Computed values

With r²SCAN+rVV10 on rev-vdW-DF2 geometries, we obtain for an ordered monolayer of the amine C10H6F17N (R-NH2 → RNH2*, R = 1H,1H,2H,2H-perfluorodecyl) on ZrO₂(001) (monoclinic, clean surface) (coverage 3.73 molecules nm⁻², 1 per surface cell) (remark: not checked against measurements; the surface may rebuild to a lower form) an average reaction energy per adsorbate (uncoated surface and gas as reference, negative = favourable) of -2.30 eV. With RPBE//r²SCAN+rVV10, we obtain for the reaction O-Zr(NMe2)3* + H2S → O-Zr(NMe2)2(SH)* + HNMe2 (co-reactant's ligand exchange; following O-H* + Zr(NMe2)4 → O-Zr(NMe2)3* + HNMe2; the grafted Zr is bonded to one O and one OH of the surface) on α-cristobalite SiO2(101) with 4.9 single silanols per nm² (1.63 nm² cell) (remark: not checked against measurements; the starting surface has a lower form) a ΔE_ads of the pre-reaction complex (negative when bound) of -0.06 eV, a ΔE from infinitely separated reactants to infinitely separated products of -0.34 eV, a reaction energy ΔE at the best site sampled, with reactants and products at infinite separation of -0.81 eV, an energy change on going from infinitely separated reactants to surface-bound products, before any desorb of -0.28 eV and a gaseous product desorption energy of -0.06 eV. With ωB97M-V/C-PCM//B3LYP-D4, we obtain for the aqueous cleavage of the Ge-O bond of GeH2(GeH3)-OH (a cluster model of germanium) by HF with H3O⁺ (3 further explicit waters, etchant at 1 mol/L, its parts already together, associative path) (remark: this method missed its lab check) a free energy of the pre-reaction complex with respect to the isolated reactants at 25 °C of 7.8 kJ mol⁻¹ and a ΔG(separated reactants → product complex) at 25 °C of 7.0 kJ mol⁻¹. Calculations on the reaction Si2H6(g) → Si2H5* + H* (dissociative adsorption) at two top atoms that face each other across a trough (bare Si and bare Si) on otherwise H-saturated Si(110) (1.25 nm² supercell) with RPBE//r²SCAN+rVV10 (remark: not checked against measurements) yield an adsorption energy of the reactant before it reacts (negative values mean binding) of 0.17 eV and an energy change on going from the separated reactants to the product of -1.77 eV. Calculations on solid Dy(C5Me5)2(C5HMe4) (C5HMe4 has SMILES Cc1c(C)c(C)[cH-]c1C) (crystalline molecular solid, P1̄ symmetry, primitive-cell Z = 4) with PBE0-D4//rev-vdW-DF2 (remark: the same calculation in rev-vdW-DF2 missed its lab check on differences between like compounds) yield a sublimation energy at 0 K without ZPE of 129.0 kJ mol⁻¹, an estimated sublimation enthalpy ΔH_sub at 298 K (static ΔE_sub − 2RT) of 124.0 kJ mol⁻¹ and a D4 vdW part of the vibrationless sublimation energy of 152.0 kJ mol⁻¹. Calculations on the etch step CH3F(g) → CH3 (on 1 O) + F (on 1 Al), with the surface's O-Al and O-Al formed, and O-Al parted (CH3F breaking its C-F bond) on unpassivated surface of amorphous Al₂O₃ (cell area 1.11 nm²) with rev-vdW-DF2//r²SCAN+rVV10 (remark: not checked against measurements; one patch of a glass that a learned potential made) yield an E(TS) − E(adsorbed reactants) of 0.94 eV, an ETS (relative to separated reactants) of 0.12 eV and an energy barrier for the reverse reaction of 2.15 eV. With rev-vdW-DF2, we obtain for an ordered monolayer of the phosphonic acid C11H23O3P (R-PO(OH)2 → RPO3H* + ½ H2, R = undec-10-enyl) on bare Ag(111) surface (coverage 3.97 molecules nm⁻², 2 per surface cell) (remark: this kind of calculation missed its lab check) a ML thickness (top atom of uncoated substrate to top atom of film, leaving out H) of 13.1 Å. Calculations on layered hexagonal (held flat) Al₀.₇₅Sc₀.₂₅N with O on 6.25% of anion sites and compensating vacancies on 2.08% of cation sites (in-plane cell vectors of the wurtzite phase's (0001) plane scaled by -1% biaxial strain, one special quasi-random Al₃₅Sc₁₂N₄₅O₃ cell) with r2SCAN (remark: not checked against measurements) yield a lattice constant a of 3.193 Å and a c lattice parameter of 4.538 Å. With rev-vdW-DF2, we obtain for dissociation of adsorbed SiH₄ into SiH₃* and H* on Si-terminated MoSi₂(112) (tetragonal phase) bearing 1.8 C₆H₆ per nm² (supercell area of 1.65 nm²) (remark: this method missed its lab check on clean surfaces' barriers) an activation barrier relative to the adsorbed reactant of 0.47 eV and an energy of the activated complex relative to the reactant in the gas phase of 0.16 eV. Calculations on Sb on Hf's site in HfZrO4 (space group Pc) (net spin 1 μB at charge -2 and 0 μB at charge -3, in a metastable form at charge -3) with r2SCAN (remark: one charge is never the lowest (negative U); the same atoms are lower as another defect; such values missed their lab check) yield a structural relaxation energy of the q = -2 state from the atomic positions of the q = -3 state of 1.13 eV, a Huang-Rhys parameter for charge state -2, from the relaxed geometry of charge state -3 of 39, an effective phonon frequency ħΩ for charge state -2 in the -2/-3 configuration coordinate diagram of 24 meV and an effective phonon frequency ħΩ for charge state -3 in the -2/-3 configuration coordinate diagram of 21 meV. Calculations on the pre-reactive complex for gas-phase ligand exchange between InF₃ and BCl₃ to form InClF₂ and BCl₂F (multiplicity = 1) with PBE0-D3(BJ)//ωB97X-D3(BJ) (remark: not checked against measurements) yield a ΔH(298 K) relative to separated reactants of -36.7 kJ mol⁻¹. Calculations on a PKA on the W sublattice of tungsten(IV) selenide (2H polytype (6 Se neighbours), 150-atom box at 0 K on the r2SCAN+rVV10 lattice, knock-on aimed ~3° off one bond and away from its partner, 42° from head-on at a bonded neighbour, 47° from the c axis, clearing the Se atom 3.9 Å ahead by 1.4 Å, single 24.8 eV knock-on run) with RPBE on r²SCAN geometries (remark: not checked against measurements) yield a maximum potential energy along the trajectory relative to the perfect crystal of 18.75 eV.